Task: estimate the BEEF-vdW result for the (001) surface of K2TlVSe4 (I-42m) (7.6 Å film) (remark: doubtful: it includes the strain energy of another functional's geometry).
Answer: surface energy 0.20 J/m²

Q: What does r2SCAN meta-GGA give for the (001) surface of CaAuAl2 (Cmcm) (14.0 Å film)?
A: The surface energy is 1.38 J/m².

Q: What does SevenNet-l3i5 (machine-learned potential) give for a (10-10) slab of iridium(III) fluoride (IrF3) (R-3c, no. 167) (4.3 Å film)?
A: The surface energy is 0.57 J/m².

Q: What does r2SCAN+D3(BJ)-ATM give for the (100) surface of HfGeO4 (I41/amd) (10.0 Å film)?
A: The surface energy is 1.15 J/m².

Q: What does r2SCAN+SOC give for a (101) slab of BaScAs (P4/nmm, no. 129) (7.9 Å film) (remark: doubtful: it includes the strain energy of another functional's geometry)?
A: The surface energy is 0.85 J/m².

Q: What does GGA-PBEsol give for the (11-20) surface of Pb2CGe (R3m) (6.1 Å film)?
A: The surface energy is -0.15 J/m².

Task: estimate the HSE06 hybrid DFT result for a (100) slab of Li2BaGeO4 (I-42m, no. 121) (13.4 Å film).
Answer: surface energy 0.79 J/m²

Q: What does DFT-LDA give for a (010) slab of Al2Si2O7 (C2/m, no. 12) (12.2 Å film)?
A: The surface energy is 1.80 J/m².